First-principles data

CsFeCrO4 [P31c] by PBE → E_f -1.75 eV/atom
KMg2AlTe4 [P3_121] by HSEsol → magnetic moment 0.00 μB per atom